tetragonal strontium titanate, Hg at the Ti position, charge state -2 by r2SCAN meta-GGA (remark: such values missed their lab check, which had only other elements) -> initial-state Sr 3d core-level binding energy shift relative to the pristine crystal for an atom 3.3 Å from the defect center 0.28 eV, ΔEB(Sr 3d) relative to the perfect crystal (initial state, mean of 4 atoms 3.4 Å from the defect centre, 3rd highest value among 3 kinds of site there) -0.01 eV, initial-state Sr 3d core-level binding energy shift relative to the pristine crystal for an atom 3.4 Å from the defect center (2nd highest value among 3 inequivalent site types at that distance) 0.02 eV, initial-state Sr 3d ΔBE referenced to the defect-free host (1 atom, distance to defect center 3.4 Å, algebraic maximum over 3 nonequivalent sites at that distance) 0.12 eV, initial-state Sr 3d core-level binding energy shift relative to the pristine crystal for an atom 3.5 Å from the defect center -0.02 eV, initial-state contribution to the Ti 2p XPS binding-energy shift from the pristine crystal, averaged over 5 atoms 3.9 Å from the defect centre -0.34 eV